Computed values

GaSi₃C₃N [R3m] by r²SCAN → (∂Eg/∂T)_V at T ≈ 300 K (fixed cell, r²SCAN phonons) -0.229 meV/K
PKU-5 (Al4B6O15) by r²SCAN → (∂Eg/∂T)_V at T ≈ 300 K (fixed cell, r²SCAN phonons) -0.612 meV/K
yttrium triiodide (YI₃) [R-3] by r²SCAN → (∂Eg/∂T)_V at T ≈ 300 K (fixed cell, r²SCAN phonons) -0.935 meV/K
GaAlAs2O8 [P-1] by r²SCAN → (∂Eg/∂T)_V at T ≈ 300 K (fixed cell, r²SCAN phonons) -0.532 meV/K